Computed values

Mo(CO)6 on the clean, siloxane-closed (0001) surface of α-quartz SiO2, intact molecule, surface coverage 0.70 nm^-2
functional: r2SCAN+rVV10
minimum non-bonding O···O separation, adsorbate to surface: 3.04 Å